Ni3Si (space group Pm-3m), dissolved Al, rich limits set by the pure elements or spontaneous vacancies, ignoring other compounds; PBEsol on r²SCAN geometries (remark: the same calculation in r2SCAN missed its lab check; this route is in doubt); equilibrium activation energy of diffusion by Ni vacancies, from its most stable site (Ni-rich): 4.13 eV; equilibrium activation energy of diffusion by Ni vacancies, from its most stable site (Si-rich): 1.97 eV
Ni₂Al₃ (space group P3̄m1), dissolved Zr, rich limits from the elemental reference phases or the onset of spontaneous vacancy formation, neglecting secondary compound phases; RPBE on r²SCAN geometries (remark: the same calculation in r2SCAN missed its lab check; this route is in doubt); equilibrium activation energy of diffusion by Ni vacancies, from its most stable site (Ni-rich): 6.10 eV; equilibrium activation energy of diffusion by Al vacancies, from its most stable site (Ni-rich): 2.30 eV; equilibrium activation energy of diffusion by Ni vacancies, from its most stable site (Al-rich): 2.17 eV; equilibrium activation energy of diffusion by Al vacancies, from its most stable site (Al-rich): 3.33 eV